First-principles data

I1 Rh1 Te1 in No. 12 by r²SCAN+rVV10 -> net magnetic moment μ 0.00 μB per atom
Au4GaSn3Sb in R3m, wavelength: 633, thickness: 10 by PBEsol, for the best-conducting or the mean polarisation -> lowest plasmon energy (best-conducting or mean polarization) 13.14 eV